Calculated properties

crystal  space group  system  method  average volume per atom [Å3/atom]
Nb$_2$Mo$_3$  R$\bar{3}$m  at 4 GPa  GGA-PBEsol  15.9